PBE predicts that ZrHfO₄ in Pmmn, No. 59 (uniaxial strain ∥ [001]: +0.8%) has a longest distance from Zr to its first shell of neighbours of 2.074 Å and a mean transverse strain of -0.075 %.